{"formula": "CdMn3Sb4O14", "sg": "P3121", "xc": "r²SCAN+U", "remark": "the magnetic order is undecided", "largest atomic moment [μB]": 4.30, "magnetisation [T]": 0.22, "lead of parallel spins over the best other order [meV per magnetic atom]": -3}
{"formula": "MoO3", "sg": "P21", "case": "wavelength: 355, thickness: 2000, diameter: 50, bias: 3, gap: HSE06, bands: semilocal, shift: 0.29", "xc": "HSE06, with r²SCAN's spin-orbit correction and a shift set by hand", "remark": "with an input set by hand", "calculated band gap in the photodiode [eV]": 3.09}
{"formula": "Cs3GaO3", "sg": "P21/c", "xc": "DD-r²SCANH with spin-orbit coupling", "calculated band gap [eV]": 5.47}
{"formula": "GaSbO4", "sg": "I41md", "case": "temperature: 300, bands: hse06, carriers: electrons, doping: 19", "xc": "AMSET (r²SCAN's bands fitted to HSE06's, with spin-orbit coupling)", "Seebeck coefficient with 10¹⁹ electrons per cm³ at 300 K by AMSET [μV/K]": -116, "peak power factor with electrons at 300 K by AMSET [μW/(cm K²)]": 3.7, "peak power factor with electrons at 300 K by AMSET along the best axis [μW/(cm K²)]": 4.3, "ratio of the best axis's peak power factor with electrons at 300 K by AMSET to the worst axis's at that doping": 1.3, "peak figure of merit with electrons at 300 K for an assumed lattice": 0.10}